Simulation summary

compound, symmetry, system, method, remark, density of states N(E) averaged over approximately EF ± 0.2 eV [states/eV per atom]
Hf2MoPd, Fm-3m, "(1 1 0) face, 11.5 Å thick film", DFT-PBEsol, -, 0.726
SrMgAgSn2, I-4m2, "(100) surface, 11.5 Å film", BEEF-vdW, -, 0.330
Mg4AgGa5, P4/mmm, -, hybrid DFT (HSE06), doubtful, 0.270
TaPt2, I4/mmm, "(0 0 1) face, 4.2 Å thick film", hybrid DFT (HSE06), -, 0.874